Computed values

Compound	Symmetry	Case	Functional	Remark	Ionization potential [eV]
ZrSn2S6	P-31m	sheet, 1 layer	mTASK	-	7.33
Sn$_{3}$Se$_{4}$ (0 0 1)	C2/m, No. 12	12.4 Å slab	DFT-r2SCAN	-	5.03
SnMg$_{2}$SiAs$_{4}$ (1 0 0)	I-4, No. 82	6.0 Å slab	HISS	-	5.52
In2GaAlTe4	C2	(100) surface, 17.6 Å film	HISS	-	5.39
Hg$_{3}$S$_{2}$Se (0 1 0)	Cmc2$_{1}$, No. 36	10.9 Å slab	DFT-HSE06	-	5.97
AlInSc$_{2}$N$_{4}$ (1 1 0)	P4mm, No. 99	11.1 Å slab	r²SCAN+D3(BJ)	-	4.00
AgSCO3F3	R-3	sheet, 1 layer	PBEsol+D3(BJ)	-	6.20
CsIrS2	No. 194	(11-20) slab, 7.5 Å thick	DFT-PBEsol	-	3.17
CuMgAs (11-20)	P3m1, No. 156	6.2 Å slab	r²SCAN+D3(BJ)-ATM	-	4.48
MgK$_{2}$GeS$_{4}$ (1 0 0)	I-42m, No. 121	3.8 Å slab	DFT-HSE06	-	6.55
YFBr$_{2}$	-	neutral Br vacancy defect (v$_\text{Br}$) in a sheet, 36-site supercell	AM05	doubtful	3.54
CdO	Pm-3n	(001) surface, 11.4 Å film	DFT-HSE06	-	5.99
antiperovskite Sr$_{3}$GeO (1 0 0)	Pnma, No. 62	3.5 Å slab	HISS+SOC	-	2.57
Ge$_{9}$C (1 0 0)	Imm2, No. 44	7.7 Å slab	r²SCAN+D3(BJ)	-	4.69
Bi$_{2}$Zn$_{2}$Ba (10-11)	P-3m1, No. 164	3.6 Å slab	r²SCAN+SOC	-	3.62
Al$_{3}$InP$_{3}$As (0 1 0)	Cm, No. 8	7.9 Å slab	DFT-PBEsol	-	5.57
PbClI	P3m1, No. 156	atomically thin sheet, number of layers: 1	vdW-DF-cx	doubtful	6.53
PtSn$_{2}$HfSe$_{8}$	Cm, No. 8	atomically thin sheet, number of layers: 1	r²SCAN+rVV10	-	5.97
Ga5As2Sb3	I-4m2	(100) surface, 6.3 Å film	DFT-PBEsol	-	4.59
NaTbS2	R-3m	(11-20) surface, 4.0 Å film	DFT-PBEsol	-	4.11
Ca$_{2}$AsH (1 0 0)	P4/nmm, No. 129	10.9 Å slab	SCAN+rVV10	-	3.06
AuLiH$_{2}$ (11-20)	R-3m, No. 166	7.8 Å slab	optB86b-vdW	-	5.06
2H-CdI$_{2}$	P-3m1, No. 164	atomically thin sheet, 3 layers thick	PBE0@PBE	-	7.27
Al$_{2}$Ga$_{3}$P$_{4}$Sb (11-20)	R3m, No. 160	5.9 Å slab	SCAN+rVV10	-	5.32
KHgSe	C2/m	(001) surface, 21.7 Å film	DFT-r2SCAN	-	3.41
SnBr$_{2}$	P-3m1, No. 164	atomically thin sheet, 2 layers thick	HSEsol	-	6.92
Ti$_{2}$Se$_{3}$ (10-11)	R-3c, No. 167	7.8 Å slab	DFT-PBEsol	-	4.83
ordered Sc$_{0.5}$Al$_{0.5}$N	-	slab model of the (001) surface, thickness ≈ 8 Å, indexed as {100} in the underlying cubic cell	optB86b-vdW	-	3.30
CdHg2Zn2Te5	C2	(100) surface, 15.0 Å film	DFT-HSE06	-	5.83
TiHf$_{2}$O$_{6}$ (0 0 1)	P4$_{2}$/mnm, No. 136	18.7 Å slab	DFT-HSE06	-	5.63
MgCN2	I-42d	(110) surface, 9.5 Å film	MS1	doubtful: the cells may differ in a second way, such as a distortion that only some of them made, so their differences needn't come from the stated change	6.34
ZrP$_{2}$O$_{7}$ (0 0 1)	Pnnm, No. 58	10.9 Å slab	r²SCAN+rVV10	-	8.40